Calculated properties

Pd2TeO6 in P42/mnm
functional: r2SCAN
resistivity times mean free path along worst axis: 80.8 ×10⁻¹⁶ Ω m²

Al₂CrS₄ in Imma, orthorhombic
functional: HSE06
calculated least direct gap: 0.64 eV

Ag2MnSnS4 in Pmn21
functional: r2SCAN
mean Bader basin volume (Ag): 22.4 Å³
mean Bader basin volume (Mn): 14.3 Å³
mean Bader basin volume (Sn): 18.6 Å³
mean Bader basin volume (S): 27.8 Å³

TiRuO₄ in Cmmm, orthorhombic
functional: r2SCAN
permittivity at 633 nm (ε1): 1.4
permittivity at 633 nm (ε2): 5.8

RhPdPtSn in Pmmm, orthorhombic
functional: r2SCAN
formation energy: -0.37 eV per atom

Cs₂HgNbCl₆ in C2/m, monoclinic
functional: r2SCAN+rVV10
nearest neighbours (Nb–Cl): 2.42 Å
nearest neighbours (Hg–Cl): 3.47 Å
nearest neighbours (Cs–Cl): 3.54 Å

YMg₂GaGe₂ in Pmc2₁, orthorhombic
functional: r2SCAN
plasma frequency: 3.42 eV
rms Fermi velocity: 4.88 ×10⁵ m/s
resistivity times mean free path: 21.6 ×10⁻¹⁶ Ω m²
lowest plasma frequency: 2.92 eV
highest plasma frequency: 3.81 eV
resistivity times mean free path along best axis: 16.9 ×10⁻¹⁶ Ω m²

L12 YbTl₃
functional: r2SCAN
electrons per atom (filled shells, Yb 5d): 1.8
band centre from the Fermi level (filled shells, Yb 5d): -3.58 eV
electrons per atom (filled shells, Yb 4f): 13.8
band centre from the Fermi level (filled shells, Yb 4f): -0.45 eV
electrons per atom (filled shells, Tl 6s): 1.3
band centre from the Fermi level (filled shells, Tl 6s): -6.26 eV

Cs2KF4 in I4/mmm
functional: r2SCAN
nearest neighbours (K–F): 2.42 Å
nearest neighbours (Cs–F): 2.81 Å

Ba₂CuO₃ in Immm, orthorhombic
functional: r2SCAN
gap slope with pressure: -2.0 meV/GPa
calculated gap slope with log volume: 0.18 eV
calculated least direct gap slope with log volume: -0.18 eV
log moment slope with log volume: 0.09
hydrostatic bulk modulus: 91.2 GPa

Li₉Al₄Sn₅ in P3̄m1, trigonal
functional: r2SCAN
calculated band gap with spin-orbit coupling: 0.00 eV

La₃Al₂Ge₄ in C2/m, monoclinic
functional: r2SCAN
states at the Fermi level: 0.40 per eV per atom

Ca₄Nb₂O₉ in P2₁/c, monoclinic
functional: r2SCAN
energy above hull: 15 meV/atom
cohesive energy: 6.35 eV/atom
density: 4.25 g/cm³

RbH₃ in R3m, rhombohedral
functional: r2SCAN
mean Bader charge (Rb): 0.81 e
mean Bader charge (H): -0.27 e

Sr₂Ca₂Sb₂O in I4/mmm, tetragonal
functional: r2SCAN+rVV10
elastic constant (C11): 103 GPa
elastic constant (C12): 32.1 GPa
elastic constant (C13): 24.2 GPa
elastic constant (C33): 93.9 GPa
elastic constant (C44): 29.5 GPa
elastic constant (C66): 52.7 GPa

CsSbTeO6 in Imma
functional: r2SCAN
electrons per atom (filled shells, Te 5s): 0.7
band centre from the valence band top (filled shells, Te 5s): -9.97 eV
electrons per atom (filled shells, Te 5p): 1.3
band centre from the valence band top (filled shells, Te 5p): -5.74 eV
electrons per atom (filled shells, O 2p): 5.1
band centre from the valence band top (filled shells, O 2p): -2.30 eV

K₃CdH₅ in I4/mcm, tetragonal
functional: r2SCAN
nearest neighbours (Cd–H): 1.82 Å
nearest neighbours (K–H): 2.69 Å

KInSiS₄ in Cmcm, orthorhombic
functional: r2SCAN+rVV10
electrons per atom (filled shells, K 3p): 6.0
band centre from the valence band top (filled shells, K 3p): -13.23 eV
electrons per atom (filled shells, In 5s): 0.9
band centre from the valence band top (filled shells, In 5s): -6.24 eV
electrons per atom (filled shells, In 5p): 1.5
electrons per atom (filled shells, Si 3p): 2.2

C₁₄H₁₂O₁₀Pb₂S₂ in P2₁/c, monoclinic
functional: r2SCAN+rVV10
electrons per atom (filled shells, Pb 6s): 1.9
band centre from the valence band top (filled shells, Pb 6s): -5.05 eV
electrons per atom (filled shells, Pb 6p): 0.8
band centre from the valence band top (filled shells, Pb 6p): -4.20 eV
electrons per atom (filled shells, H 1s): 0.7
band centre from the valence band top (filled shells, H 1s): -5.09 eV

LaCuGa in Pnma, orthorhombic
functional: r2SCAN
absorption of a small sphere in water (400 to 700 nm): 16 μm²/μm³
absorption of a small sphere in water (700 to 1350 nm): 5.4 μm²/μm³

Ti₃Co₂Ni in P4/mmm, tetragonal
functional: r2SCAN
absorption of a small sphere in water (400 to 700 nm): 8.6 μm²/μm³
absorption of a small sphere in water (700 to 1350 nm): 7.4 μm²/μm³

Ca₄Bi₂Sb in I4̄2d, tetragonal
functional: r2SCAN+rVV10
resistivity times mean free path along worst axis: 42.8 ×10⁻¹⁶ Ω m²

LiAcPH in P4/nmm, tetragonal
functional: r2SCAN
electron mass (in the ab plane): 0.24 m_e
electron mass (along c): 8.6 m_e

NaTlRuF₆ in P312, trigonal
functional: r2SCAN
field gradient Vzz (Na): 0.63 ×10²¹ V/m²
field gradient's asymmetry (Na): 0.07
quadrupole coupling size (Na): 1.59 MHz
highest NQR line (Na): 0.797 MHz
field gradient Vzz (Tl): -5.18 ×10²¹ V/m²
field gradient's asymmetry (Tl): 0.00